r2SCAN meta-GGA run on LaRhPdSn2 (P21/m), (100) surface finished: vacuum work function = 4.11 eV
HSE06 hybrid DFT run on Ge3LaO13SrY3 (P63) finished: computed E_g (direct) = 5.44 eV, computed energy gap including spin-orbit interaction = 5.44 eV
HSE06 hybrid DFT run on As6BaK2 (Pa-3) finished: volume = 31.4 Å³ per atom
Boltzmann equation in PET-MAD, on a structure that the potential relaxed and DFT didn't run on PbPdTi (F-43m), temperature: 300 finished: average κ_L at room temperature (MLIP, BTE) = 10.71 W m-1 K-1, maximum directional lattice thermal conductivity κ_lat at room temperature (BTE with MLIP force constants) = 10.71 W m-1 K-1, LTC in the most thermally resistive direction at room temperature from the phonon Boltzmann equation with MLIP force constants = 10.71 W m-1 K-1, κ_L anisotropy (max/min) at room temperature from the phonon BTE with an ML potential = 1.00, isotropic average of κ_l at room temperature in the absence of isotopic disorder (MLFF-based Boltzmann transport calculation) = 10.87 W m-1 K-1, mean relative phonon linewidth at room temperature (BTE, machine-learning potential) = 0.90 %
r²SCAN+rVV10 run on Ag2O10PTi2V (P21), (1 0 0)-oriented surface finished: surface energy σ = 0.68 J/m²
r2SCAN meta-GGA run on gadolinium metaborate (GdB3O6) (Cc) (remark: without LO-TO splitting) finished: highest optical phonon frequency at Γ = 1501 cm⁻¹
r2SCAN meta-GGA run on AlOF (Pmn21) finished: volume = 9.3 Å³ per atom
G0W0@r²SCAN run on O12Sr9Y2 (P-3m1) finished: minimum vertical gap from one-shot GW before the excitonic correction = 5.77 eV
r²SCAN+rVV10 run on Cu2I4Zn (I-42m) finished: ρ = 5.48 g/cm^3, E_hull (compound itself excluded from the hull) = 11 meV atom⁻¹, cohesive energy (E_coh) = 2.64 eV atom⁻¹
strained cells' stresses (r²SCAN) run on LiBiTe2 (R-3m), temperature: 300, bands: hse06, carriers: holes, doping: 19 finished: input longitudinal modulus for the AMSET calculation = 57 GPa
r²SCAN+rVV10 run on La5O2Zn2 (Ima2) finished: E_f = -1.47 eV atom⁻¹
r2SCAN meta-GGA run on GaIn4Ru20Sc15 (I4/m), (1 3 0)-oriented surface finished: surface energy σ = 2.00 J/m²